Calculated properties

CaCsO9P3 (Pnma), temp. 300 K / r²SCAN / median heat-carrier MFP: 10 nm / median relaxation time of heat-carrying phonons: 5.0 ps
KLiPO3F·H2O (P2_1/c), temp. 300 K / r²SCAN / median heat-carrier MFP: 6.4 nm / median relaxation time of heat-carrying phonons: 2.6 ps
BaGa2O6Si (C2/c), temp. 300 K / r²SCAN / median heat-carrier MFP: 3.3 nm / median group speed of heat-conducting phonon modes: 2.2 km/s / median relaxation time of heat-carrying phonons: 1.6 ps
Ca3Ga2O12Si3 (Ia-3d), temp. 300 K / r²SCAN / median heat-carrier MFP: 59 nm / median group speed of heat-conducting phonon modes: 4.5 km/s / median relaxation time of heat-carrying phonons: 13 ps
quadruple perovskite CaCu3Mn4O12 (Im-3), temp. 600 K / r2SCAN+U / median heat-carrier MFP: 30 nm / median relaxation time of heat-carrying phonons: 6.2 ps
CdMo3O12Th (P6_3/m), temp. 300 K / r²SCAN / median heat-carrier MFP: 13 nm / median relaxation time of heat-carrying phonons: 6.1 ps
B2CoO6Sr2 (C2/m), temp. 300 K / r2SCAN+U / median heat-carrier MFP: 14 nm / median group speed of heat-conducting phonon modes: 2.8 km/s / median relaxation time of heat-carrying phonons: 4.2 ps
K2Mg(H2P2O7)2·2H2O (P-1), temp. 300 K / r²SCAN / median heat-carrier MFP: 8.5 nm / median relaxation time of heat-carrying phonons: 3.6 ps